Within DFT-r2SCAN, WFeB (space group Pnma, No. 62) is found to have a N_5d(EF) of W in states/(eV·W atom) of 0.59, a N_3d(EF) of Fe in states/(eV·Fe atom) of 0.91 and a N_2p(EF) of B in states/(eV·B atom) of 0.14.
Within DFT-r2SCAN, SrY4S5 (space group C2/m, No. 12) is found to have a N_4d(EF) of Sr in states/(eV·Sr atom) of 0.27, a N_4d(EF) of Y in states/(eV·Y atom) of 0.72 and a N_3p(EF) of S in states/(eV·S atom) of 0.061.
Sr3Nb4O12 (space group Im-3, No. 204) was studied in DFT-r2SCAN, where its N_4d(EF) of Sr in states/(eV·Sr atom) equals 0.023, its N_4d(EF) of Nb in states/(eV·Nb atom) equals 0.79 and its N_2p(EF) of O in states/(eV·O atom) equals 0.034.
Zr4SnC3 (space group P63/mmc, No. 194) was studied in DFT-r2SCAN, where its N_4d(EF) of Zr in states/(eV·Zr atom) equals 0.45, its N_5s(EF) of Sn in states/(eV·Sn atom) equals 0.014, its N_5p(EF) of Sn in states/(eV·Sn atom) equals 0.15 and its N_2p(EF) of C in states/(eV·C atom) equals 0.076.
V12AlSn2Sb (space group Pmmm, No. 47) was studied in DFT-r2SCAN, where its N_3d(EF) of V in states/(eV·V atom) equals 1.33, its N_3p(EF) of Al in states/(eV·Al atom) equals 0.22, its N_5s(EF) of Sn in states/(eV·Sn atom) equals 0.011, its N_5p(EF) of Sn in states/(eV·Sn atom) equals 0.14, its N_5s(EF) of Sb in states/(eV·Sb atom) equals 0.012 and its N_5p(EF) of Sb in states/(eV·Sb atom) equals 0.079.
CaAg2TeS4 (space group Imma, No. 74) was studied in DFT-r2SCAN, where its N_4d(EF) of Ag in states/(eV·Ag atom) equals 0.049, its N_3d(EF) of Ca in states/(eV·Ca atom) equals 0.006, its N_5s(EF) of Te in states/(eV·Te atom) equals 0.001, its N_5p(EF) of Te in states/(eV·Te atom) equals 0.034 and its N_3p(EF) of S in states/(eV·S atom) equals 0.061.
Ti8C3As2N3 (space group P-3m1, No. 164) was studied in DFT-r2SCAN, where its N_3d(EF) of Ti in states/(eV·Ti atom) equals 0.58, its N_2p(EF) of C in states/(eV·C atom) equals 0.063, its N_4s(EF) of As in states/(eV·As atom) equals 0.015, its N_4p(EF) of As in states/(eV·As atom) equals 0.25 and its N_2p(EF) of N in states/(eV·N atom) equals 0.086.
BaPd2Si2 (space group C2/m, No. 12) was studied in DFT-r2SCAN, where its N_5d(EF) of Ba in states/(eV·Ba atom) equals 0.30, its N_4d(EF) of Pd in states/(eV·Pd atom) equals 0.18 and its N_3p(EF) of Si in states/(eV·Si atom) equals 0.36.
Cr2HfS4 (space group C2/m) was studied in DFT-r2SCAN, where its N_3d(EF) of Cr in states/(eV·Cr atom) equals 0.64, its N_5d(EF) of Hf in states/(eV·Hf atom) equals 0.76 and its N_3p(EF) of S in states/(eV·S atom) equals 0.14.
Sc2RuAuC (space group P4/mmm, No. 123) was studied in DFT-r2SCAN, where its N_3d(EF) of Sc in states/(eV·Sc atom) equals 0.56, its N_4d(EF) of Ru in states/(eV·Ru atom) equals 0.81, its N_5d(EF) of Au in states/(eV·Au atom) equals 0.22 and its N_2p(EF) of C in states/(eV·C atom) equals 0.23.
Ti2MnAg (space group P4/mmm, No. 123) was studied in DFT-r2SCAN, where its N_3d(EF) of Ti in states/(eV·Ti atom) equals 0.90, its N_3d(EF) of Mn in states/(eV·Mn atom) equals 0.29 and its N_4d(EF) of Ag in states/(eV·Ag atom) equals 0.062.
Rb2NpIr3O12 (space group R-3m, No. 166) was studied in DFT-r2SCAN, where its N_6d(EF) of Np in states/(eV·Np atom) equals 0.022, its N_5f(EF) of Np in states/(eV·Np atom) equals 0.15, its N_5d(EF) of Ir in states/(eV·Ir atom) equals 0.76 and its N_2p(EF) of O in states/(eV·O atom) equals 0.18.
Ca4GaSn (space group C2/c) was studied in DFT-r2SCAN, where its N_3d(EF) of Ca in states/(eV·Ca atom) equals 0.30, its N_4s(EF) of Ga in states/(eV·Ga atom) equals 0.030, its N_4p(EF) of Ga in states/(eV·Ga atom) equals 0.36, its N_5s(EF) of Sn in states/(eV·Sn atom) equals 0.023 and its N_5p(EF) of Sn in states/(eV·Sn atom) equals 0.11.
HfTiBiAs (space group P-6m2) was studied in DFT-r2SCAN, where its N_5d(EF) of Hf in states/(eV·Hf atom) equals 0.39, its N_3d(EF) of Ti in states/(eV·Ti atom) equals 0.82, its N_6s(EF) of Bi in states/(eV·Bi atom) equals 0.006, its N_6p(EF) of Bi in states/(eV·Bi atom) equals 0.043, its N_4s(EF) of As in states/(eV·As atom) equals 0.001 and its N_4p(EF) of As in states/(eV·As atom) equals 0.021.
Within DFT-r2SCAN, Ca2Ni4InGe3 (space group P-4m2) is found to have a N_3d(EF) of Ca in states/(eV·Ca atom) of 0.39, a N_3d(EF) of Ni in states/(eV·Ni atom) of 0.62, a N_5s(EF) of In in states/(eV·In atom) of 0.047, a N_5p(EF) of In in states/(eV·In atom) of 0.43, a N_4s(EF) of Ge in states/(eV·Ge atom) of 0.039 and a N_4p(EF) of Ge in states/(eV·Ge atom) of 0.47.
Au4GeBi5 (space group C2/m, No. 12) was studied in r2SCAN+rVV10, where its N_5d(EF) of Au in states/(eV·Au atom) equals 0.093, its N_4s(EF) of Ge in states/(eV·Ge atom) equals 0.054, its N_4p(EF) of Ge in states/(eV·Ge atom) equals 0.47, its N_6s(EF) of Bi in states/(eV·Bi atom) equals 0.022 and its N_6p(EF) of Bi in states/(eV·Bi atom) equals 0.58.